formula & symmetry & theory & median energy of the optical transitions [eV] \\
\hline
GeSiO$_3$ & #221 & rev-vdW-DF2+U & 5.920 \\